Crystal	Symmetry	Method	net magnetic moment μ [μB/atom]
TiPd₃Si₃	P6₃/mmc, No. 194	r2SCAN	0.00
Sr₂NiRhO₆	Fm3̄m, No. 225	r2SCAN+U	0.00
TaMoSe₄	P1̄, No. 2	r2SCAN+rVV10	0.00
V₂MoSe₆	P3̄1m, No. 162	r2SCAN+rVV10	0.00